Simulation summary

Formula  Space group  Theory  Result
Y2Ge5  Pmmn  r2SCAN  4d orbital population per Y atom (occupied states) 2.2; E_F-referenced center of mass of the occupied Y 4d partial DOS -2.47 eV; 4s orbital population per Ge atom (occupied states) 1.4; E_F-referenced center of mass of the occupied Ge 4s partial DOS -8.24 eV; 4p orbital population per Ge atom (occupied states) 2.7; E_F-referenced center of mass of the occupied Ge 4p partial DOS -2.80 eV
K4As2O5  Cm, No. 8  r2SCAN  3p orbital population per K atom (occupied states) 6.0; normalized first moment of the occupied K 3p projected density of states about the VBM -12.82 eV; 4s orbital population per As atom (occupied states) 1.2; normalized first moment of the occupied As 4s projected density of states about the VBM -7.19 eV; 4p orbital population per As atom (occupied states) 1.9; normalized first moment of the occupied As 4p projected density of states about the VBM -3.55 eV
Sc4IrAg3  R-3m, No. 166  r2SCAN  3d orbital population per Sc atom (occupied states) 1.9; E_F-referenced center of mass of the occupied Sc 3d partial DOS -2.09 eV; 5d orbital population per Ir atom (occupied states) 8.1; E_F-referenced center of mass of the occupied Ir 5d partial DOS -2.86 eV; 4d orbital population per Ag atom (occupied states) 9.7; E_F-referenced center of mass of the occupied Ag 4d partial DOS -5.45 eV
Ce2NpO6  P-3m1, No. 164  r2SCAN+U  5d orbital population per Ce atom (occupied states) 1.3; normalized first moment of the occupied Ce 5d projected density of states about the VBM -3.98 eV; 4f orbital population per Ce atom (occupied states) 0.8; normalized first moment of the occupied Ce 4f projected density of states about the VBM -2.41 eV; 6d orbital population per Np atom (occupied states) 1.3; normalized first moment of the occupied Np 6d projected density of states about the VBM -4.12 eV